First-principles data

[r2SCAN] ZnO (P63mc) with Y on 1.39% of the Zn sites (5.9×10²⁰ cm⁻³), periodic array of neutral dopants, at the undoped r2SCAN lattice, no spin-orbit coupling (remark: the same calculation in HSE06 missed its lab check): c-axis electron conductivity mass of the pristine host under equivalent rigid-band n-type doping = 0.385 m0, basal-plane (⊥ c) electron conductivity mass of the pristine host under equivalent rigid-band n-type doping = 0.401 m0
[r2SCAN on r2SCAN+rVV10 geometries] γ-InSe (R3m) with Cl on 2% of the Se sites (3.4×10²⁰ cm⁻³), bulk layered crystal, periodic array of neutral dopants, site beside 3 In (in its layer's upper half, along z), at the undoped r2SCAN+rVV10 lattice, no spin-orbit coupling (remark: the same calculation in HSE06 missed its lab check): c-axis electron conductivity mass of the pristine host under equivalent rigid-band n-type doping = 0.295 m0, basal-plane (⊥ c) electron conductivity mass of the pristine host under equivalent rigid-band n-type doping = 0.325 m0
[LAK on r2SCAN geometries] α-Ga2O3:Si (R-3c) with Si_Ga on 6.25% of Ga sites, 2.6×10²¹ cm⁻³, neutral dopants in a periodic supercell, undoped r2SCAN lattice parameters, without SOC (remark: the same calculation in HSE06 missed its lab check): c-axis electron conductivity mass of the pristine host under equivalent rigid-band n-type doping = 0.559 m0, basal-plane (⊥ c) electron conductivity mass of the pristine host under equivalent rigid-band n-type doping = 0.521 m0
[LAK on r2SCAN geometries] α-Ga2O3:Zr (R-3c) with Zr_Ga on 3.12% of Ga sites, 1.3×10²¹ cm⁻³, neutral dopants in a periodic supercell, undoped r2SCAN lattice parameters, without SOC (remark: the same calculation in HSE06 missed its lab check): c-axis electron conductivity mass of the pristine host under equivalent rigid-band n-type doping = 0.455 m0, basal-plane (⊥ c) electron conductivity mass of the pristine host under equivalent rigid-band n-type doping = 0.430 m0